First-principles data

CoGeMn$_{2}$ (space group F-43m, #216) | r2SCAN (remark: doubtful: a reported test of magnetic order or of stability may not show what is said of it) | largest local spin magnetic moment μ$_{spin}$: 3.778 μ_B
Fe4Pd4Ni (space group I4/mmm), (001) surface, 3.6 Å film | r2SCAN+rVV10 | largest local spin magnetic moment μ$_{spin}$: 3.301 μ_B
Sr2RhCuO6, (100) film, about 10 Å thick, with C for the outermost O | r2SCAN | largest local spin magnetic moment μ$_{spin}$: 1.008 μ_B
Ru2Ni2Cu3 (space group R3m), (11-20) surface, 3.9 Å film | PBEsol (remark: doubtful) | largest local spin magnetic moment μ$_{spin}$: 0.615 μ_B